Within DFT (PBEsol), 2H-SiC in P63mc (+1.5% biaxial strain in the (0001) plane) is found to have a G_H of 179.9 GPa, a modulus of elasticity (Hill average) of 414.8 GPa, an elastic stiffness coefficient c11 of 462.7 GPa, an elastic stiffness coefficient c12 of 83.67 GPa and an elastic stiffness coefficient c13 of 45.51 GPa. In experiments on unstrained SiC (hexagonal, P63mc), the Young's modulus is 448 GPa. In experiments on unstrained SiC (phase not stated), the shear modulus is 181 GPa (sublimed, 3.157 g/cm3).

Within WC, B1 ScN is found to have a DOS near E_F (about ±0.4 eV) of 0.040 states/eV per atom.